Simulation summary

| Crystal | System | Method | Remark | Thermochemical threshold at 0 K [eV] |
|---|---|---|---|---|
| the gas-phase dissociative electron attachment e⁻ + Pt(MeCp)HMe2 → PtHMe2 + MeCp⁻ | - | B2GP-PLYP-D3(BJ)//ωB97X-D3(BJ) | not checked against measurements | 1.98 |
| gas-phase dissociative ionization e⁻ + Co(NMe2) → Co + NMe2⁺ (rearranged) + 2 e⁻ | - | PBE0-D3(BJ)//ωB97X-D3(BJ) | not checked against measurements; a ground state's spin is unsure; an electronic state is unsure | 8.07 |
| gas-phase dissociative ionization e⁻ + MnEt(CO)4 → MnEt(CO)3⁺ (rearranged) + CO + 2 e⁻ | - | B2GP-PLYP-D3(BJ)//ωB97X-D3(BJ) | not checked against measurements; a ground state's spin is unsure | 10.09 |
| gas-phase dissociative electron attachment e⁻ + SeMe(tBu) → Se(tBu)⁻ + CH3 | - | CCSD(T)//ωB97X-D3(BJ) | not checked against measurements | 0.71 |
| gas-phase dissociative ionization e⁻ + FeCp(NH2) → Fe(NH2)⁺ + Cp + 2 e⁻ | - | CCSD(T)//ωB97X-D3(BJ) | not checked against measurements | 11.11 |
| the gas-phase dissociative ionization e⁻ + HfF4(OH2) → HfF4⁺ + H2O + 2 e⁻ | - | CCSD(T)//ωB97X-D3(BJ) | not checked against measurements | 15.08 |
| gas-phase dissociative ionization e⁻ + MoF5(hmds) → MoF4(hmds)⁺ + F + 2 e⁻ | hmds: bis(trimethylsilyl)amido | PBE0-D3(BJ)//ωB97X-D3(BJ) | not checked against measurements | 10.68 |
| gas-phase dissociative ionization e⁻ + InH2(NMe2) → InH2 + NMe2⁺ (rearranged) + 2 e⁻ | - | r2SCAN-D4//ωB97X-D3(BJ) | not checked against measurements | 8.46 |
| the gas-phase ion-pair formation e⁻ + Sc(NH2)(OiPr)2 → Sc(OiPr)2⁺ + NH2⁻ + e⁻ | - | B2GP-PLYP-D3(BJ)//ωB97X-D3(BJ) | not checked against measurements | 9.10 |
| the gas-phase dissociative ionization e⁻ + AlCl(NMe2)2 → AlCl(NMe2) + NMe2⁺ (rearranged) + 2 e⁻ | - | B2GP-PLYP-D3(BJ)//ωB97X-D3(BJ) | not checked against measurements | 9.62 |
| gas-phase dissociative ionization e⁻ + SbMe2(NEt2) → SbMe2⁺ + NEt2 + 2 e⁻ | - | B2GP-PLYP-D3(BJ)//ωB97X-D3(BJ) | not checked against measurements | 9.70 |
| gas-phase dissociative ionization e⁻ + SbMe2(OSiMe3) → SbMe2⁺ + OSiMe3 + 2 e⁻ | - | CCSD(T)//ωB97X-D3(BJ) | not checked against measurements | 11.33 |